First-principles data

Compound	Symmetry	Case	Method	Remark	Result	measured
La₃ZnO	Imma, no. 74	(010) slab	r2SCAN+rVV10	-	surface formation energy 1.04 J/m2	-
Ti2Ge	P63/mmc	-	r2SCAN	-	modulus of rigidity 83 GPa; elastic modulus 207 GPa	-
Ti(SeO3)2	P21/c	-	r2SCAN with the gap of HSE06, with independent particles	-	film extinction coefficient at 633 nm 0.00; film refractive index at 633 nm 2.09	-
WNi8	I4/mmm	-	r2SCAN+rVV10	-	incompressibility 250 GPa	-
Nb₃W₅	Im-3m, no. 229	-	r2SCAN	-	volume per atom 16.5 Å³/atom	-
Rb₂V₃O₈	P4bm, no. 100	-	HSE06, on the structure from r2SCAN+U, of the electrons alone, at long wavelengths	-	birefringence magnitude 0.198; refractive index n 1.762	-
CaMg₃(CO₃)₄	R-3, no. 148	-	r2SCAN	-	density 2.94 g/cm³; signed distance to the hull of all other phases (positive above) 4 meV/atom; cohesive energy E_c 5.85 eV atom⁻¹	CaMg3(CO3)4 (huntite, R32): density = 2.87 g/cm³ (calculated from X-ray cell)
Cs₂GeSe₃	C2/m, no. 12	-	r2SCAN+rVV10	-	r2SCAN Boltzmann-transport lattice thermal conductivity κ_l along the best-conducting direction at 300 K 0.65 W m-1 K-1	-
MnNi₆Ge	P4/mmm, no. 123	-	r2SCAN, from the optical spectrum	-	plasma frequency of the Drude term 4.63 eV	-
MoBe	Cmcm	-	r2SCAN	-	net magnetization 0.00 μB/atom	-
TiMoC₂	P6₃/mmc, no. 194	-	r2SCAN	-	net magnetization 0.00 μB/atom	-
Sr5Mo2N7	P-1	-	r2SCAN	-	incompressibility 71 GPa	-
Hg₃(AsO₄)₂ (mercury(II) arsenate)	P2₁/c, no. 14	-	r2SCAN	-	net magnetization 0.00 μB/atom	-
Sr₂MnS₃	Pnma, no. 62	-	r2SCAN	-	absorption length at 30.4 nm (TDDFT) 43.1 nm; absorption length at 58.4 nm (TDDFT) 16.0 nm; 30.4 nm reflectivity calculated with time-dependent DFT 0.67 %; 58.4 nm reflectivity calculated with time-dependent DFT 2.9 %	-
Ga₄GeSb₂Se	I-4, no. 82	-	r2SCAN, averaged at 300 K, over all directions	-	average effective mass of holes 0.35 m_0	-
double perovskite Ca₂ScSbO₆	-	-	r2SCAN	-	modulus of rigidity 95 GPa; elastic modulus 239 GPa	-
NaIn5S8	F-43m	-	r2SCAN+rVV10	-	modulus of rigidity 17 GPa; elastic modulus 47 GPa	-
CsCl-type ScAg	-	-	r2SCAN	-	density 6.37 g/cm³; signed distance to the hull of all other phases (positive above) -23 meV/atom; cohesive energy E_c 3.71 eV atom⁻¹; DOS at the Fermi level 0.68 per eV per atom	-
PbBi₂Se₄	R-3m, no. 166	-	derived from AMSET without the carriers' screening of phonons (r2SCAN's bands fitted to HSE06's, with spin-orbit coupling), and from the phonons' Boltzmann equation (r2SCAN+rVV10)	-	maximum n-type thermoelectric figure of merit at 600 K (κ_L scaled from 300 K) 0.18	-
RbSr₂BiO₅	P2₁/c, no. 14	-	r2SCAN+rVV10	-	density 5.79 g/cm³; signed distance to the hull of all other phases (positive above) 122 meV/atom; cohesive energy E_c 4.44 eV atom⁻¹	-
NiAs-type vanadium phosphide	-	-	r2SCAN	-	maximum local magnetic moment 1.14 μ_B; μ_0M_s 0.00 T; Fermi-level spin polarization magnitude 0.00 %; energy change from FM to the most stable non-FM ordering -61 meV per magnetic atom	-
Y₂Ti₂O₅S₂ (YTOS)	I4/mmm, no. 139	-	r2SCAN	-	ε_elec from r2SCAN 6.14	-
ZrFeCo	Imma	-	G₀W₀@PBEsol	-	electron lifetime at 2 eV (G0W0 on PBEsol) 3.2 fs; electron IMFP at 2 eV from PBEsol-based G0W0 1.0 nm; electron IMFP at 5 eV from PBEsol-based G0W0 0.6 nm; inelastic lifetime τ of 2 eV holes from PBEsol-based G0W0 3.1 fs; inelastic mean free path λ_h for holes at 2 eV from one-shot GW with a PBEsol starting point 0.5 nm; ratio of majority-spin to minority-spin electron inelastic mean free paths at 2 eV (G0W0 on PBEsol) 2.21	-
Li3Ga2	R-3m	-	r2SCAN	-	bulk resistivity at room temperature 12.4 micro-ohm cm	-
MgCuAs	F-43m, no. 216	-	r2SCAN	-	heat of formation -0.40 eV atom⁻¹	-
Mn₅VO₈	P-1, no. 2	-	r2SCAN+U	the magnetic order is undecided	maximum local magnetic moment 4.22 μ_B; μ_0M_s 0.29 T; energy change from FM to the most stable non-FM ordering -35 meV per magnetic atom	-
AgZnInTe3	Cm	(112) surface	r2SCAN+rVV10	-	surface formation energy 0.41 J/m2	-
ordered In₀.₅Al₀.₅O	Pna2₁, no. 33	-	Meep, on r2SCAN+rVV10 with the gap of HSE06	-	365 nm extinction ratio as a wire-grid polarizer 21.5 dB; transmission of the wire grid at 365 nm 69 %	-
CuMg₂GaS₄	I-42m, no. 121	-	HSE06	-	heat of formation -1.14 eV atom⁻¹	-
Sc3Se3S	Pm-3m	-	r2SCAN+rVV10	-	density 4.47 g/cm³; signed distance to the hull of all other phases (positive above) 105 meV/atom; cohesive energy E_c 5.35 eV atom⁻¹; DOS at the Fermi level 0.24 per eV per atom	-
BaPbHf2O6	R3	(01-12) surface	r2SCAN	-	surface formation energy 1.09 J/m2	-
Fe₂Ga₂Sb₂O₉	Pbam, no. 55	-	r2SCAN+U	-	heat of formation -1.77 eV atom⁻¹	-